DFT results

[r2SCAN+rVV10] lone Si adatom on an octahedrally coordinated (1T) PtS2 monolayer: nearest-neighbour distance to S at the preferred adsorption site = 2.24 Å, adatom height at the lowest-energy site, relative to the outermost atom of the clean surface = 1.47 Å, net atomic charge from Bader analysis at the most stable site = 1.06 e, absolute Hirshfeld spin moment of the adatom at its most stable site = 0.00 μ_B
[r2SCAN meta-GGA] lanthanum replacing Hf at the (110) twin boundary in monoclinic HfO2, substituting at Hf site lying 2.0 Å from the boundary plane, total charge -1, one solute atom per 1.15 nm² (remark: not checked against measurements; no finite-size charge correction): segregation energy relative to a substitutional site in bulk HfO2 (negative = favorable segregation) = -0.86 eV